Simulation summary

r2SCAN gives a (10-14)-oriented Li₃Ta₈Co₈Ga₃Sn₅ surface in R3m (no spin) (remark: may be polar) an E_surf of 2.3 J/m2.